First-principles data

[HSE06-D3(BJ)//r2SCAN+rVV10] clean Si(001)-2×1 terminated by a monolayer of Ge, neutral In atom on Si's site, cell cross-section 2.36 nm² parallel to the surface (remark: r2SCAN+rVV10 missed its lab check; includes a rearrangement of the surface; may include the trapping of the dopant's carrier): energy change on moving the atom from the ninth to the fourth layer, beneath a dimer row = -0.42 eV